r²SCAN+rVV10 gives Rb2Cd3SnAs4 (space group Cm) a density of 5.34 g/cm³, an energy above competing phases of -7 meV/atom, a cohesive energy of 2.55 eV/atom and a states at Fermi level of 0.08 per eV per atom. r²SCAN, averaged at 300 K gives MgMoTe2Cl2 (space group P3m1) a mean hole mass of 1.12 mₑ.